Simulation summary

1. Rb2AuBr7 in No. 139: M06-SX computed VBM–CBM gap 2.64 eV
2. Pb4Nb2O9 in No. 176: PBEsol computed VBM–CBM gap 2.60 eV
3. Cu2AlBS4 in C2: DSH computed VBM–CBM gap 3.53 eV
4. RbPbAs in No. 186: evGW0@PBEsol computed VBM–CBM gap 0.54 eV